Computed values

Formula & Symmetry & Case & Method & Remark & CBM effective mass [m₀] \\
\hline
NaAg$_{2}$Bi$_{3}$ZrS$_{8}$ & C2/m, no. 12 & - & r²SCAN+rVV10 & doubtful & 0.25 \\
BaN3Cl & P21/m & - & DFT-LDA & - & 0.97 \\
Li$_{3}$Lu$_{3}$SeS$_{5}$ & Cm, no. 8 & - & r²SCAN & doubtful & 0.44 \\
NaTaOCl$_{4}$ & C2/m, no. 12 & - & r²SCAN+rVV10 & - & 1.17 \\
BeCd2Te3 & Cmc21 & - & r²SCAN & - & 0.14 \\
SrSbO$_{2}$Cl & Cmcm, no. 63 & - & GGA-PBEsol & - & 0.69 \\
ZrNbNO$_{3}$ & P2$_{1}$, no. 4 & - & WC & doubtful & 2.10 \\
KAuS$_{3}$ & C2/c, no. 15 & - & HISS & - & 0.74 \\
LiZrPtGa & F$\bar{4}$3m, no. 216 & - & r²SCAN & - & 1.73 \\
Bi$_{2}$Sb$_{2}$S$_{3}$Te$_{3}$ & Pm, no. 6 & 2D sheet, 1 ML & DFT-LDA & - & 0.14 \\
K$_{4}$In$_{4}$As$_{3}$P & P1, no. 1 & - & BEEF-vdW & - & 0.18 \\
Bi$_{2}$STeI$_{2}$ & Pm, no. 6 & - & GLLB-SC & - & 0.31 \\